Formula & Space group & Theory & Result \\
\hline
cubic MgHfAu2 & Fm-3m, No. 225 & r²SCAN & density of states within about 0.2 eV of the Fermi energy 0.467 states/eV per atom; average Fermi velocity 7.028 10⁵ m/s; G_VRH 39.36 GPa; E_Hill 107.7 GPa; elastic modulus C11 165.5 GPa; elastic modulus C12 121.4 GPa \\
trigonal Ag2Sn3 & P-3m1, No. 164 & PBEsol+SOC & density of states within about 0.2 eV of the Fermi energy 0.436 states/eV per atom \\
IrGe2 & Pnnm & r²SCAN & density of states within about 0.2 eV of the Fermi energy 0.367 states/eV per atom \\
monoclinic ordered NbW0.5Mo0.5 & C2/m, No. 12 & GGA-PBEsol & density of states within about 0.2 eV of the Fermi energy 0.622 states/eV per atom; average Fermi velocity 7.227 10⁵ m/s; G_VRH 87.56 GPa; E_Hill 234.4 GPa; Drude plasma energy ħω_p averaged over directions 8.141 eV; direction-averaged resistivity scaling figure of merit (ρ_0λ) 6.556 10⁻¹⁶ Ω m² \\